Computed values

Li1 Na3 O6 Ti2 (C2/m) | r2SCAN meta-GGA | mean Bader basin volume (Na): 7.5 Å³ | mean Bader basin volume (Li): 3.0 Å³ | mean Bader basin volume (Ti): 6.8 Å³ | mean Bader basin volume (O): 14.1 Å³
Ag1 Mg3 Sc4 (P4/mmm) | r2SCAN meta-GGA | mean Bader basin volume (Sc): 16.6 Å³ | mean Bader basin volume (Mg): 26.4 Å³ | mean Bader basin volume (Ag): 33.3 Å³
Ba3Sr3Ca (C2/m) | r2SCAN meta-GGA | mean Bader basin volume (Ba): 55.5 Å³ | mean Bader basin volume (Sr): 60.9 Å³ | mean Bader basin volume (Ca): 81.9 Å³
Au1 La6 Sn2 (P6̄2m) | r2SCAN meta-GGA | mean Bader basin volume (La): 29.1 Å³ | mean Bader basin volume (Au): 37.4 Å³ | mean Bader basin volume (Sn): 43.2 Å³
Sc4HfSb5 (Immm) | r²SCAN+rVV10 | mean Bader basin volume (Sc): 12.1 Å³ | mean Bader basin volume (Hf): 16.2 Å³ | mean Bader basin volume (Sb): 36.7 Å³
SnSb4Te7 (P-3m1) | r²SCAN+rVV10 | mean Bader basin volume (Sn): 25.0 Å³ | mean Bader basin volume (Sb): 26.0 Å³ | mean Bader basin volume (Te): 37.5 Å³
NbV5Ir2 (P-4m2) | r2SCAN meta-GGA | mean Bader basin volume (Nb): 13.8 Å³ | mean Bader basin volume (V): 10.6 Å³ | mean Bader basin volume (Ir): 22.9 Å³
As1 Li1 Na2 (P6₃/mmc) | r2SCAN meta-GGA | mean Bader basin volume (Na): 10.7 Å³ | mean Bader basin volume (Li): 4.4 Å³ | mean Bader basin volume (As): 60.1 Å³
manganese(III) carbonate (P1̄) | r²SCAN+U | mean Bader basin volume (Mn): 8.1 Å³ | mean Bader basin volume (C): 3.3 Å³ | mean Bader basin volume (O): 14.8 Å³
Cs2 I6 Na1 Sm1 (Fm3̄m) | r²SCAN+rVV10 | mean Bader basin volume (Cs): 45.1 Å³ | mean Bader basin volume (Na): 9.3 Å³ | mean Bader basin volume (Sm): 18.9 Å³ | mean Bader basin volume (I): 55.3 Å³
C3 Cr4 Mo2 Zn3 (C2/c) | r2SCAN meta-GGA | mean Bader basin volume (Mo): 14.9 Å³ | mean Bader basin volume (Cr): 9.7 Å³ | mean Bader basin volume (Zn): 14.9 Å³ | mean Bader basin volume (C): 9.4 Å³
Al2 Pt9 V1 (P4/mmm) | r2SCAN meta-GGA | mean Bader basin volume (V): 9.0 Å³ | mean Bader basin volume (Pt): 17.5 Å³ | mean Bader basin volume (Al): 5.3 Å³
As3 Ge2 Se1 Y6 (C2/m) | r2SCAN meta-GGA | mean Bader basin volume (Y): 15.9 Å³ | mean Bader basin volume (Ge): 34.8 Å³ | mean Bader basin volume (As): 33.6 Å³ | mean Bader basin volume (Se): 32.4 Å³
N2 Ni3 Sr2 (Cmce) | r2SCAN meta-GGA | mean Bader basin volume (Sr): 19.4 Å³ | mean Bader basin volume (Ni): 19.3 Å³ | mean Bader basin volume (N): 12.3 Å³
Ni9 Y2 Zr1 (R3̄m) | r2SCAN meta-GGA | mean Bader basin volume (Y): 14.0 Å³ | mean Bader basin volume (Zr): 14.4 Å³ | mean Bader basin volume (Ni): 13.6 Å³
In2 Pd8 Se1 (P4/mmm) | r2SCAN meta-GGA | mean Bader basin volume (Pd): 16.7 Å³ | mean Bader basin volume (In): 14.6 Å³ | mean Bader basin volume (Se): 16.3 Å³
YCuOSe (P4/nmm) | r2SCAN meta-GGA | mean Bader basin volume (Y): 13.5 Å³ | mean Bader basin volume (Cu): 13.2 Å³ | mean Bader basin volume (O): 12.6 Å³ | mean Bader basin volume (Se): 26.2 Å³
Al2 Ca5 N8 Si2 (Pbcn) | r2SCAN meta-GGA | mean Bader basin volume (Ca): 12.3 Å³ | mean Bader basin volume (Al): 3.9 Å³ | mean Bader basin volume (Si): 3.4 Å³ | mean Bader basin volume (N): 17.9 Å³
CsGdZnS3 (Cmcm) | r²SCAN+rVV10 | mean Bader basin volume (Cs): 36.8 Å³ | mean Bader basin volume (Gd): 16.3 Å³ | mean Bader basin volume (Zn): 13.0 Å³ | mean Bader basin volume (S): 32.2 Å³
Ba2PdAuP2 (P-6m2) | r²SCAN+rVV10 | mean Bader basin volume (Ba): 25.6 Å³ | mean Bader basin volume (Pd): 22.7 Å³ | mean Bader basin volume (Au): 25.7 Å³ | mean Bader basin volume (P): 24.3 Å³
Cs3 Fe1 S3 (Cmce) | r²SCAN+rVV10 | mean Bader basin volume (Cs): 37.9 Å³ | mean Bader basin volume (Fe): 11.5 Å³ | mean Bader basin volume (S): 35.5 Å³
Br2 Cl4 Fr2 Po1 (I4/mmm) | r²SCAN+rVV10 | mean Bader basin volume (Fr): 41.7 Å³ | mean Bader basin volume (Po): 18.9 Å³ | mean Bader basin volume (Br): 37.8 Å³ | mean Bader basin volume (Cl): 33.0 Å³
Ca7 Hf1 N6 (Ibam) | r2SCAN meta-GGA | mean Bader basin volume (Ca): 13.9 Å³ | mean Bader basin volume (Hf): 13.1 Å³ | mean Bader basin volume (N): 21.6 Å³
Au1 Sb1 V6 (Pm3̄) | r2SCAN meta-GGA | mean Bader basin volume (V): 12.4 Å³ | mean Bader basin volume (Au): 23.2 Å³ | mean Bader basin volume (Sb): 23.7 Å³